DFT results

Calculations on RuO4 adsorbed on amorphous SiO$_{2}$ with 4.1 Si-CH$_{3}$ groups/nm² (lateral cell area: 1.45 nm²) with r²SCAN+rVV10 (remark: a lower, reacted state exists; one patch of a glass that a learned potential made; the slab may have a lower form) yield a shortest adsorbate–surface Ru–O distance (Ru of the adsorbate, O of the surface) of 3.34 Å and a Q$_{Bader}$(adsorbate) of -0.04 e.
With harmonic transition-state theory on r²SCAN+rVV10//rev-vdW-DF2, we obtain for the reaction NH2* → NH* + H* on Rh(111) precovered with 7.9 NH per nm² (1.01 nm² cell) (remark: the same calculation in rev-vdW-DF2 missed its lab check on clean surfaces' barriers; the barrier may be too high, as the path starts above the reactants' lowest state; the slab's lower magnetic state isn't used) a common logarithm of the rate constant of the back reaction in s⁻¹ per site, at 300 °C and unit coverages of 5.2.
Calculations on the Σ5 (001) twist grain boundary in fcc Ir with r2SCAN meta-GGA (remark: not checked against measurements) yield a work of separation (W$_{sep}$) of 4.97 J/m2.
With r²SCAN+rVV10, we obtain for Hf$_{0.5}$Zr$_{0.5}$O$_{2}$:Al (6.25 cat%) in the monoclinic P21/c phase with compensating V_O on 1.56% of sites (in-plane cell vectors of the polar phase's (111) plane scaled by +3% biaxial strain, own orientation of lowest energy, one special quasi-random Hf$_{15}$Zr$_{15}$Al$_{2}$O$_{63}$ cell) an ECN of Al of 4.8, an average bond distance of Al to its bonded neighbors of 1.905 Å, an ECN of Hf of 6.6, an average bond distance of Hf to its bonded neighbors of 2.123 Å, an ECN of Zr of 6.6 and an average bond distance of Zr to its bonded neighbors of 2.134 Å.
With r²SCAN+rVV10//rev-vdW-DF2, we obtain for HMe-amd adsorbed on Al/Ni-terminated NiAl(110) (HMe-amd: N,N'-dimethylacetamidine) (remark: the same calculation in rev-vdW-DF2 missed its lab check on binding energies) an adsorption free energy in the harmonic approximation at 200 °C and 10 Pa of 0.00 eV, an adsorption free energy in the harmonic approximation at 300 °C and 10 Pa of 0.32 eV and an adsorption free energy in the harmonic approximation at 400 °C and 10 Pa of 0.64 eV.
Calculations on the reaction AlH2(iPr-amd)* → AlH(iPr-amd)* + H* on Al/Co-terminated CoAl(110) (iPr-amd: N,N'-diisopropylacetamidinate) with RPBE//rev-vdW-DF2 yield a reaction barrier measured from the adsorbed reactant of 0.04 eV and an E$_{a}$,app (from the gas-phase reactant) of -2.49 eV.
With harmonic transition-state theory on r²SCAN+rVV10//rev-vdW-DF2, we obtain for the surface reaction SiH$_{2}$OCH(CH$_{3}$)$_{2}$(ads) → SiHOCH(CH$_{3}$)$_{2}$(ads) + H(ads) on C49-TiSi$_{2}$(021) with Si termination (lattice parameters a < c < b) (remark: the same calculation in rev-vdW-DF2 missed its lab check on barriers) a base-10 logarithm of the forward reaction rate constant in s⁻¹ at 200 °C of 7.5, a base-10 logarithm of the forward reaction rate constant in s⁻¹ at 300 °C of 8.5 and a base-10 logarithm of the forward reaction rate constant in s⁻¹ at 400 °C of 9.1.
With PBEsol (partly with r²SCAN force constants) + T-matrix and Boltzmann transport, we obtain for gallium-site zinc in GaAs ([defect] = 1×10²⁰ cm⁻³, q = -1, ignoring scattering from mobile carriers) (remark: the same calculation in r2SCAN missed its lab check on dopants that give free carriers; the defect's scattering is probably a little low; the change in the bonds probably reaches beyond the atoms calculated) a relative reduction in κ$_{ph}$ (300 K) of 7.6 % and a defect-induced thermal resistivity at room temperature of 2.3 m K/kW.
With DFT-LDA, we obtain for Ce-doped t-ZrO$_{2}$ (P42/nmc, 6.25% Ce on cation sites) (in-plane cell vectors of the polar phase's (001) plane scaled by +2% biaxial strain, own orientation of lowest energy, one special quasi-random Zr$_{30}$Ce$_{2}$O$_{64}$ cell) (remark: not checked against measurements; the tetragonal cell is distorted, and is tetragonal only on average) a theoretical band gap (counting any defect levels) of 2.33 eV.
With rev-vdW-DF2, we obtain for a bilayer of WSSe (S-W-Se from the bottom) in AbA CbC stacking (atomic planes listed from the bottom, A/B/C for anions and a/b/c for cations) (remark: not checked against measurements; sensitive to the choice of valence shells) an energy relative to AbA BaB stacking of 22.57 meV per unit cell and a van der Waals gap (distance between facing atomic planes) of 3.208 Å.
With rev-vdW-DF2, we obtain for WO(C$_{2}$H$_{5}$)Cl$_{3}$* dissociation to WO(C$_{2}$H$_{4}$)Cl$_{3}$* + H* at the (110) surface of tungsten a carbon-hydrogen distance in the activated complex (bond being broken) of 1.57 Å, a ν‡ (magnitude of the imaginary frequency, fixed slab) of 1003 cm^-1, a net charge on the adsorbate at the saddle point (Bader partitioning) of -2.22 e and a ZPE correction to the forward barrier of -0.09 eV.
Calculations on the reaction MoO(C2H5)F3* + H* → MoOF3* + C2H6* on Mo(110) with optB88-vdW//rev-vdW-DF2 (remark: this method puts whole depositions too far uphill) yield a ΔE of reaction with adsorbates at infinite separation of 0.04 eV.
With HSE06 hybrid DFT, we obtain for the hydrogen–hydrogen complex ($\mathrm{H_{i}}$–$\mathrm{H_{i}}$) in beta-Si$_{3}$N$_{4}$ in P6$_{3}$/m (charge -1, spin 1/2, about Cs symmetry, nucleus: Si with 4 N at 1.71 to 1.73 Å, 3.13 Å from the atom with the most spin, mean of 2 alike) (remark: this charge is never the stable one) a Voronoi spin population of the atom of 0.022 electrons, a s contribution to the site's PAW-sphere spin magnetisation of 0.009 electrons, a p-orbital spin population in the atom's PAW sphere of 0.010 electrons and a N$_{d}$↑ − N$_{d}$↓ in the atom's PAW sphere of 0.001 electrons.
With optB88-vdW on rev-vdW-DF2 geometries, we obtain for an ordered monolayer of the sulfonic acid C4H10O3S (R-SO3H → RSO3* + ½ H2, R = butyl) on Co(0001) (clean surface) (areal density 3.81 nm⁻², 1-molecule supercell) (remark: not checked against measurements; noisy by about 0.05 eV) a work function of the bare surface of 5.23 eV.
Calculations on Al(C$_{2}$H$_{5}$)$_{3}$Cl* dissociation into Al(C$_{2}$H$_{5}$)$_{2}$Cl* and C$_{2}$H$_{5}$* on the Al/Rh-terminated RhAl(110) surface with harmonic transition-state theory on RPBE//rev-vdW-DF2 yield a base-10 logarithm of the forward reaction rate constant in s⁻¹ at 200 °C of 8.5, a base-10 logarithm of the forward reaction rate constant in s⁻¹ at 300 °C of 9.1, a base-10 logarithm of the forward reaction rate constant in s⁻¹ at 400 °C of 9.6 and a common logarithm of the rate constant of the back reaction in s⁻¹ per site, at 300 °C and unit coverages of 4.1.
With scalar-relativistic r²SCAN, we obtain for a pair of neutral N and Ag atoms in vacuum (energetically lowest electronic state obtained) a highest occupied orbital eigenvalue ε$_{H}$ at 0.15 Å of -5.96 eV, a highest occupied orbital eigenvalue ε$_{H}$ at 0.2 Å of -5.75 eV, a highest occupied orbital eigenvalue ε$_{H}$ at 0.25 Å of -5.44 eV, a highest occupied orbital eigenvalue ε$_{H}$ at 0.3 Å of -4.97 eV, a highest occupied orbital eigenvalue ε$_{H}$ at 0.35 Å of -5.08 eV and a highest occupied orbital eigenvalue ε$_{H}$ at 0.4 Å of -5.10 eV.
With LDA on r²SCAN geometries, we obtain for slip by 1/6[-1-12] on (111) in HfN in Fm-3m (remark: not checked against measurements) an unstable stacking fault energy γ$_{usf}$ with relaxation only normal to the slip plane of 1668 mJ/m² and a γ-surface energy at the full slip vector, atoms relaxed only perpendicular to the slip plane of 1099 mJ/m².
With rev-vdW-DF2, we obtain for CH$_{3}$CCH(ads) → CH$_{2}$CCH(ads) + H(ads) on Al$_{3}$Sc(111) with mixed Al/Sc termination (remark: this method missed its lab check) a reaction barrier measured from the adsorbed reactant of 1.00 eV and an E$_{a}$,app (from the gas-phase reactant) of -1.22 eV.
With HISS, we obtain for a silver interstitial in monoclinic HfO$_{2}$ (spin state with total moment 0 μB for defect charge +1 and 1 μB for defect charge 0) (remark: one charge is never the lowest (negative U); from an extrapolated curve; such barriers missed their lab check, and real ones can be far lower) a height of the crossing point above the initial-state minimum in the configuration coordinate diagram, electron capture at q = +1 of 0.01 eV and a Marcus barrier for electron capture in charge state +1 of 0.02 eV.
Calculations on interstitial H atom in the vicinity of the a-Al$_{2}$O$_{3}$/a-In$_{3}$GaZn$_{2}$O$_{8}$ interface (site in a-In$_{3}$GaZn$_{2}$O$_{8}$ at 6.8 Å from interface no. 2, bound to 1 O in the +1 state and to 1 In plus 1 Zn in the -1 state, Fermi energy at the a-In$_{3}$GaZn$_{2}$O$_{8}$ valence band edge, vs. H$_{2}$ molecules) with r2SCAN meta-GGA (remark: one site in one model; not checked against measurements) yield a formation energy of the +1 charge state of -2.64 eV and a formation energy of the -1 charge state of 2.44 eV.
Calculations on an In atom (neighbours O at 2.14, 2.16, 2.16, 2.23 and 2.27 Å; H at 1.92 Å; nearest metal Zn at 3.08 Å; 1.92 Å from the defect) at an O vacancy holding one H (charge -1; as H on metal; the missing O was bonded to 2 In and 2 Zn; nearest metals Zn at 2.0 Å, In at 2.1 Å, In at 2.3 Å, Zn at 2.4 Å and Ga at 2.7 Å) in amorphous In-Ga-Zn oxide (In:Ga:Zn = 2:1:2) with LAK on r²SCAN geometries (remark: such values missed their lab check, which had only other elements; a learned potential made the glass; it may ionize in a larger cell; metals trap two of the electrons, and in HSE06 such forms are almost never as stable as charge +1) yield a C_Q(¹¹⁵In) of 183 MHz and a quadrupole asymmetry parameter η of 0.85.
Calculations on an In atom (bonded to 5 O at 2.09 to 2.22 Å) in amorphous InGaZnO4 (defect-free, quenched sample 4) with HSE06 on r²SCAN geometries (remark: such values missed their lab check, which had only other elements; a learned potential made the glass; the sign means little, as η is near 1) yield a C_Q(¹¹⁵In) of -122 MHz.
With HSE06 hybrid DFT, we obtain for an antimony-vacancy complex ($\mathrm{Sb_{Ge}}$–$\mathrm{V_{Ge}}$) in Ge (spin state with total moment 2 μB for defect charge -1 and 1 μB for defect charge -2) (remark: the spin is unsure; the carrier moves to other atoms on the way, and a lower barrier may exist; depends on the cell's size; such barriers missed their lab check, and real ones can be far lower) a Marcus barrier for electron capture in charge state -1 of 0.55 eV.
With r²SCAN+rVV10, we obtain for rock salt GaN with Dy on 33.3% of the cation sites (stress-free, one quasi-random Ga32Dy16N48 cell) an ECN of Ga of 4.1, an average bond distance of Ga to its bonded neighbors of 2.035 Å, an ECN of Dy of 5.5, an average bond distance of Dy to its bonded neighbors of 2.361 Å, an ECN of N of 4.0 and an average bond distance of N to its bonded neighbors of 2.105 Å.
With ωB97M-V//ωB97X-D3(BJ), we obtain for gaseous Te(SiMe3)2 (name: bis(trimethylsilyl)tellurium) (remark: not checked against measurements; the ion is at best metastable) an EA (adiabatic) of -0.41 eV and a negative-ion vertical detachment energy of 1.39 eV.
Calculations on Zn-doped, O-deficient tetragonal ZrO$_{2}$ (P42/nmc) with Zn on 3.12% of cation sites and compensating vacancies on 1.56% of O sites (in-plane cell vectors of the polar phase's (111) plane scaled by +2% biaxial strain, own orientation of lowest energy, one special quasi-random Zr$_{31}$ZnO$_{63}$ cell) with DFT-LDA (remark: the same calculation in r2SCAN+rVV10 missed its lab check; the tetragonal cell is distorted, and is tetragonal only on average) yield a mean static k value at fixed strain of 39.4, a static ε$_{zz}$ at fixed strain, z along the film normal and the fourfold axis at about 55° to z of 31.1, a smallest eigenvalue of the static ε$_{r}$ tensor at zero strain change of 21.1, an intermediate principal component of the static permittivity tensor (clamped) of 39.9 and a largest principal static ε$_{r}$ at constant strain of 57.4.
Calculations on inward diffusion of H at the Sc-terminated ScSi(010) surface (axes c < a < b, 1.7 H atoms/nm², from its most stable site on the surface to that up to 2.15 Å deep) with BEEF-vdW on rescaled rev-vdW-DF2 geometries (remark: not checked against measurements) yield an overall barrier height excluding zero-point energy of 1.47 eV.
With PBEsol on r²SCAN+rVV10 geometries, we obtain for a free-standing (001) film of 6 cation layers cut from polar orthorhombic (Pca21) ZrO2 (polar axis c, 1×2 cell, with 2 × (OH⁻ added on the positive face and H⁺ added on the negative face), doped with 1 Sr for Zr and 1 O vacancy per 53 Å² cell, dopants in the outermost cation layer at the polarization's positive face) (remark: not checked against measurements) an energy of solution of rock-salt SrO with formation of monoclinic ZrO$_{2}$ of -1.234 eV per Sr.
With r²SCAN+rVV10, we obtain for Cd_Sn point defect in suspended monolayer 1T-SnSe$_{2}$ (remark: a lower bound, as the guest's own compounds aren't counted; not checked against measurements) a neutral defect formation energy under Sn-rich conditions, with μ_Cd referenced to hcp Cd of 1.42 eV and a neutral defect formation energy under Se-rich conditions, with μ_Cd referenced to hcp Cd of 0.31 eV.
Calculations on layered Al-doped Pca2₁ HfO$_{2}$, Al on 12.5% of cation sites filling adjacent cation planes ⊥ b in turn, with compensating vacancies on 3.12% of O sites (mechanically free, Hf$_{28}$Al$_{4}$O$_{62}$ cell, monodomain, long axis as 1, polarization as 3, sign of P taken from the fluorite reference) with r2SCAN meta-GGA (remark: not checked against measurements) yield a piezoelectric stress coefficient e$_{33}$ of -1.43 C m⁻², a piezoelectric stress coefficient e$_{31}$ of -1.66 C m⁻², a piezoelectric stress coefficient e$_{32}$ of -1.29 C m⁻², a piezoelectric stress coefficient e$_{15}$ of -0.41 C m⁻² and a piezoelectric stress coefficient e$_{24}$ of 0.45 C m⁻².
Calculations on the band of the Si-H stretch of SiH bonded to C and two Si (one mode per cell) at the reacting site after the step Si2H6(g) → Si2H5* + H* (at the two atoms of one dimer (bare Si and bare C)) on bare Si(001) slab with the (2×1) reconstruction (lateral cell size 2.4 nm²) with DFT (PBEsol) (remark: not checked against measurements; the product may have lower forms) yield a per-cell infrared absorption intensity for light polarized normal to the surface of 6.1 km/mol.
With optB88-vdW//rev-vdW-DF2, we obtain for the reaction TiCpCl* → Ti(Cp)* + Cl* on Al-terminated Al3Ti(110) (remark: the same calculation in rev-vdW-DF2 missed its lab check) a reaction barrier measured from the adsorbed reactant of 0.36 eV.